First-principles data

cubic Pt₃Ir (Pm3̄m, cubic) / PET-OMat-S (machine-learned potential) / energy of formation: 0.08 eV per atom
monoclinic ordered Y₃Al₀.₅Ga₀.₅Se₂ (C2/m, monoclinic) / WC / density of states within about 0.4 eV of the Fermi level: 0.292 states/eV per atom
rutile MgF2 (P42/mnm), +4.5% shear strain between [001] and [110] / DFT (PBEsol) / calculated band gap: 6.89 eV [expt.: unstrained MgF2 (P42/mnm): band gap 12.0 eV]
hexagonal LuHBr₂ (P6₃/mmc, hexagonal) / rVV10 / lattice constant a: 3.759 Å / lattice constant c: 13.96 Å / density: 6.528 g/cm³ / mean distance to the nearest neighbour: 2.535 Å
rhombohedral ordered InAs₀.₇₅Sb₀.₂₅ (R3m, rhombohedral), (0001)-plane biaxial strain: -1.5% / N12 / energy relative to the unstrained cell: 4.670 meV/atom / mean in-plane stress, positive in tension: -1.669 GPa
hexagonal Ag₂Nb (P6/mmm, hexagonal), at a pressure of 12 GPa / r2SCAN meta-GGA / volume: 16.0 Å³ per atom
Ag3CuIn2 (Pm), +0.75% shear strain between [001] and [010] / r2SCAN meta-GGA / density of states within about 0.2 eV of the Fermi level: 0.256 states/eV per atom / energy relative to the unstrained cell: 0.127 meV/atom / shear stress: 0.277 GPa
tetragonal Li₂O (P4₂/mnm, tetragonal), (001)-plane biaxial strain: +3% / PET-OMAD-S (machine-learned potential) / energy relative to the unstrained cell: 6.682 meV/atom / mean in-plane stress, positive in tension: 3.647 GPa
Cs2NaLiZn2Se4 (C222) / optB88-vdW / energy of formation: -1.10 eV per atom
monoclinic ordered InGaS₂.₅Se₀.₅ (C2, monoclinic), uniaxial [100] strain of -4.5%, laterally clamped / MVS / calculated band gap: 1.71 eV
tetragonal BiGa₂Rh₄V₄Sb (I4̄, tetragonal) / r2SCAN meta-GGA / energy of formation: -0.32 eV per atom
tetragonal ordered Mg₀.₂₅Zn₀.₇₅ZrBi (I4mm, tetragonal) / DFT (PBEsol) / bulk modulus: 71 GPa
hexagonal InCu (P6/mmm, hexagonal) / HSE06 hybrid DFT (remark: without LO-TO splitting) / top optical phonon: 206 cm⁻¹
tetragonal AuPt₅ (P4/mmm, tetragonal), +2.4% biaxial (001) strain at constant perpendicular cell length / EAM (force field) (remark: without LO-TO splitting) / top optical phonon: 124 cm⁻¹
orthorhombic ZrBaO₃ (Imma, orthorhombic) / HSE06+BSE / binding energy of the lowest direct exciton: 0.509 eV / refractive index at 589 nm with excitons: 2.170
cubic ordered Al₀.₂₅In₀.₇₅N (P4̄3m, cubic) / RPA@r²SCAN / energy of formation: -0.38 eV per atom
Sr4MnCuO6 (C2/m) / HSE06 hybrid DFT / net moment: 0.33 μB per atom
monoclinic SbScSe₂Te (Cm, monoclinic) / HSE12 / calculated smallest direct gap: 1.575 eV
ZrO2 (C2/m) / HSE06 hybrid DFT / mean distance from Zr to its 6 nearest neighbours: 2.116 Å
cubic AlRh₇ (Fm3̄m, cubic) / optB88-vdW / energy of formation: -0.27 eV per atom
triclinic OsSi₄P₄ (P1, triclinic) / r2SCAN meta-GGA / longest distance from P to its first shell of neighbours: 2.456 Å
CuNiGe3O8 (Cm), -2.25% biaxial strain in the (100) plane, other dimensions held / vdW-DF-C09 / largest spin moment on one atom: 1.530 μB
cubic InAgAuMg (F4̄3m, cubic), cell parameters taken from MgIrAgIn / AM05 / density of states within about 0.2 eV of the Fermi level: 0.204 states/eV per atom / mean Fermi velocity: 13.89 10⁵ m/s
orthorhombic OsMn₂Si (Pmmm, orthorhombic), +2.4% biaxial (100) strain at constant perpendicular cell length / DFT-LDA (remark: doubtful) / net moment: 0.51 μB per atom